{"formula": "TaRhPt intermetallic", "sg": "P6_3/mmc, hexagonal", "xc": "HSE12s", "elastic stiffness constant C33 [GPa]": 453.1, "elastic stiffness constant C44 [GPa]": 55.80, "polycrystalline Poisson's ratio ν (Hill average)": 0.365, "longitudinal wave velocity of the polycrystalline aggregate [km/s]": 4.773, "polycrystalline shear wave velocity [km/s]": 2.199, "Debye temperature Θ_D from the average sound velocity [K]": 297.0}
{"formula": "Ti3Cr2", "sg": "R-3m", "xc": "PBEsol", "elastic stiffness constant C33 [GPa]": 261.9, "elastic stiffness constant C44 [GPa]": 67.77, "polycrystalline Poisson's ratio ν (Hill average)": 0.321, "longitudinal wave velocity of the polycrystalline aggregate [km/s]": 6.507, "polycrystalline shear wave velocity [km/s]": 3.338, "Debye temperature Θ_D from the average sound velocity [K]": 460.5}